Simulation summary

formula & space group & theory & remark & result \\
\hline
TlYbBr3 & Pm-3m, #221 & r²SCAN & doubtful: two programs disagree under PBEsol & longitudinal speed of sound in a polycrystal 2.743 km/s; transverse speed of sound in a polycrystal 1.473 km/s; elastic Debye temperature 150.3 K \\
Ta2Ni2AlIn & P-4m2, #115 & PBEsol & - & energy of formation -0.2 eV/atom \\